Relaxed structures from a DFT study of the gas-phase ligand exchange BHCl2 + AlH3 → BH2Cl + AlH2Cl

They can include metastable forms and fragments. Learned potentials proposed many of the starting structures.

The products' complex (1 Al, 1 B, 2 Cl and 4 H atoms, singlet), relaxed in ωB97X-D3(BJ):
8
pbc="F F F"
Cl 0.706 -1.244 0.951
B 1.12 0.181 -0.396
H 1.699 1.048 0.183
Cl -1.87 1.125 1.68
Al -1.147 -0.254 0.293
H -0.031 0.627 -0.728
H 1.584 -0.364 -1.35
H -2.059 -1.119 -0.633

The reactants' complex (1 Al, 1 B, 2 Cl and 4 H atoms, singlet), relaxed in ωB97X-D3(BJ):
8
pbc="F F F"
Cl -0.39 -1.46 1.893
B -0.153 0.039 0.94
H 0.991 -0.052 0.335
Cl -0.206 1.622 1.78
Al 0.2 -0.052 -1.23
H -1.046 0.057 0
H 0.219 -1.505 -1.817
H 0.385 1.351 -1.902
